Within N12, Zn<sub>3</sub>P<sub>2</sub>O<sub>8</sub> (P-1) (-2.25% [010] uniaxial strain) is found to have a calculated VBM–CBM gap of 3.82 eV.
Within r2SCAN, HgInGa4Se8 (P-42m) is found to have a DOS within ~0.4 eV of E<sub>F</sub> of 0.277 states/eV per atom.
Within mBJ, the yttrium tantalum niobium oxide Y<sub>4</sub>Ta<sub>3</sub>NbO<sub>16</sub> (C2) is found to have a hole effective mass (harmonic mean over directions) of 2.250 m0.
Within MACE-MPA-0 (machine-learned potential), La2Co2Ge (R-3m) is found to have an average volume per atom of 23.6 Å^3/atom.